Calculated properties

Crystal  System  Method  Remark  C 1s BE (vs. E_vac of the adsorbate-free surface, one-point calibration to experiment) [eV]
dried amorphous SiO2, with strained, exposed Si and 1.4 free OH per nm²  C atom (bonded to H, O and C) of intact adsorbed MeCHO, coverage 0.69 per nm²  r²SCAN ΔSCF on r²SCAN+rVV10 geometries  its lab check passed, but had no case like this; one small patch, and a learned potential made the glass; the surface is metastable, as it has a lower form; at best metastable, as a reacted form is lower; less sure, as electrons probably drifted into a level that the hole pulls down  294.68